crystal	space group	system	functional	result	expt.
CuSe6F2	P-1	-	r²SCAN+rVV10	bulk modulus B0 22 GPa	-
Hf₂IrZn	P4/mmm	-	r²SCAN	volume-normalised absorption cross-section of a small spherical particle in water over 400–700 nm 16 μm²/μm³; volume-normalised absorption cross-section of a small spherical particle in water over 700–1350 nm 5.8 μm²/μm³	-
cuprous bromide-IV	-	-	r²SCAN+rVV10	ΔHf -0.30 eV/atom	CuBr (F-43m): formation enthalpy = -105 kJ/mol (single crystal, 298.15 K)
Ca2AsP	R3m	-	r²SCAN+rVV10	calculated bandgap energy 0.19 eV	-
RbBr·H₂O	Pmma	-	r²SCAN+rVV10	Vzz(Rb) -4.61 ×10²¹ V/m²; EFG asymmetry (Rb) 0.35; size of the Rb NMR quadrupolar coupling CQ 14.9 MHz; highest NQR transition frequency for Rb 7.59 MHz; Vzz(O) -14.1 ×10²¹ V/m²; EFG asymmetry (O) 0.83	-
monoclinic calcium gallate	-	-	r²SCAN	K/G 2.06; longitudinal sound velocity vL 5.63 km/s; shear sound velocity 3.06 km/s; vm 3.41 km/s; θD 429 K; minimum lattice thermal conductivity 1.2 W/m·K	-
OSc₂Sn₂Sr₂	I4/mmm	-	r²SCAN	second-order elastic constant C11 113 GPa; second-order elastic constant C12 52.3 GPa; second-order elastic constant C13 25.3 GPa; second-order elastic constant C33 84.9 GPa; second-order elastic constant C44 33.5 GPa; second-order elastic constant C66 75.9 GPa	-
Mo₈Ta₃W	P1	-	r²SCAN	mean Bader charge on tantalum atoms 0.54 e; mean Bader charge on tungsten atoms -0.44 e; mean Bader charge on molybdenum atoms -0.15 e	-
BaCoO₃ (barium cobaltite)	Cmcm	-	r²SCAN+U	CBM effective mass 1.80 m₀	-
Ag₃S₄Sb	I4̄2m	-	r²SCAN shifted to the HSE06 gap	static refractive index n(0) 2.76; ε_inf 7.62; n at 589 nm 3.17; birefringence in the long-wavelength limit 0.032; Δn(589 nm) 0.019; lowest photon energy with direct absorption coefficient α_dir ≥ 1 μm⁻¹ 1.19 eV	-
MnCr(PO4)2	P1	-	r²SCAN+U	density of states effective mass for electrons 4.8 m₀; effective DOS Nc (T = 300 K) 2.7e+20 cm^-3; energy of the next same-spin conduction band above the lowest conduction band 0.03 eV; hole effective mass 14 m₀; DOS effective mass m*_DOS (holes) 8.9 m₀; valence band effective density of states Nv at 300 K 6.6e+20 cm^-3	-
C₅OSc₁₂	C2/m	-	r²SCAN	d ln μ/d ln V of the magnetic moment μ 0.94; bulk modulus 85.9 GPa	-
BaCeRb₂S₄	Imma	-	r²SCAN+rVV10 shifted to the HSE06 gap	refractive index for 589 nm light polarised parallel to the a-axis 2.61; index of refraction for b-polarized light (589 nm) 2.28; refractive index at 589 nm for light polarized along c 2.62	-
AlBr₆Na₃	Cmc2₁	-	r²SCAN+rVV10 shifted to the HSE06 gap	lowest photon energy with direct absorption coefficient α_dir ≥ 1 μm⁻¹ 4.85 eV; calculated onset–gap separation (E_onset − E_gap) 0.50 eV; lowest photon energy with direct absorption coefficient α_dir ≥ 10 μm⁻¹ 6.22 eV; direct-transition absorption coefficient α(589 nm) 0.00 per μm; ideal solar cell efficiency η (thickness L = 0.5 μm, direct absorption) 0.0 %	-
AlCo₈Sc₃	R3m	-	r²SCAN	ρ 6.56 g/cm^3	-
Ge₂RhSc₃Zn₃	P6̄2m	-	r²SCAN	density of states at the Fermi energy 0.47 per eV per atom	-
La₄P₆Rh₇	Im3̄m	-	r²SCAN	density of states at the Fermi energy 0.50 per eV per atom	-
GaPd₂Zr	P6₃/mmc	-	r²SCAN	calculated bandgap energy 0.00 eV	-
Ti5VZn2	I4/mmm	-	r²SCAN + SOC	spin magnetisation 0.18 T	-
BiPd₂SnSr	P4/nmm	119Sn Mössbauer spectroscopy	r²SCAN	Sn IS vs. CaSnO₃ or SnO₂ 1.85 mm/s; quadrupole splitting ΔEQ of Sn 0.87 mm/s; Vzz(Sn) -10.5 ×10²¹ V/m²; EFG asymmetry (Sn) 0.00	-
CaPb2SnCl8	P2/m	-	HSE	calculated bandgap energy 3.72 eV	-
C₅H₅AlBr₃N	P2₁/c	-	r²SCAN+rVV10	mean Bader charge on nitrogen atoms -1.56 e; mean Bader charge on hydrogen atoms 0.11 e; mean Bader charge on aluminum atoms 2.40 e; mean Bader charge on carbon atoms 0.20 e; mean Bader charge on bromine atoms -0.79 e	-
IrO₆TeZn	P3̄1c	-	r²SCAN	bulk modulus B0 146 GPa	-
GaMnRu₂	P4/mmm	-	r²SCAN	4d orbital population per Ru atom (occupied states) 7.4; centre of gravity of the occupied Ru 4d states with respect to the Fermi energy -2.58 eV; 3d orbital population per Mn atom (occupied states) 5.5; centre of gravity of the occupied Mn 3d states with respect to the Fermi energy -2.84 eV; 4s orbital population per Ga atom (occupied states) 1.0; centre of gravity of the occupied Ga 4s states with respect to the Fermi energy -7.49 eV	-